First-principles data

compound  system  theory  remark  trap energy E_T − E_V for the +1/0 transition, with E_V of 4H-SiC [eV]  trap energy E_T − E_V for the 0/-1 transition, with E_V of 4H-SiC [eV]
C on Si's site near the interface of SiO2 on the polar faces of 4H-SiC  3.2 Å into the 4H-SiC from interface 1, the Si face, (0001), of 4H-SiC against SiO2  r2SCAN  one site in one model; one charge is only metastable; the same calculation in HSE06 missed its lab check  -0.50  2.78